Task: estimate the r²SCAN ΔSCF result for an O atom (of a hydroxyl; neighbours Ga at 1.88 Å (which has 4 O), Zn at 2.06 Å (5 O); H at 0.992 Å; 0.99 Å from the defect) at interstitial H (charge +1; as a hydroxyl; nearest metals Zn at 2.3 Å, Ga at 2.4 Å, Zn at 2.8 Å, In at 3.0 Å and Ga at 3.1 Å) in amorphous InGaZnO4 (remark: a learned potential made the glass; the structure isn't a minimum in HSE06; includes a lasting rearrangement of the glass; without the cell's charged background, about 0.2 eV higher per unit of positive charge).
Answer: O 1s XPS binding energy shift vs. the mean over O atoms in the defect-free film 1.68 eV